Calculated properties

When tetragonal AuZnBa₆ (space group I4/mmm) is calculated with PET-MAD-S 1.6 (machine-learned potential) (remark: without LO-TO splitting), the maximum zone-center phonon frequency (no LO-TO splitting) is 103 1/cm.
When tetragonal AlAuMg₂Te₄ (space group I4̄2m) is calculated with MACE-MPA-0 (machine-learned potential) (remark: without LO-TO splitting), the maximum zone-center phonon frequency (no LO-TO splitting) is 273 1/cm.
When trigonal GaTlSSe (space group P3m1) is calculated with rev-vdW-DF2 (remark: without LO-TO splitting), the maximum zone-center phonon frequency (no LO-TO splitting) is 270 1/cm.
We ran PET-MAD-S 1.6 (machine-learned potential) on trigonal Pb₄Si₇C (space group P3m1) (remark: without LO-TO splitting) and found that its maximum zone-center phonon frequency (no LO-TO splitting) is 487 1/cm.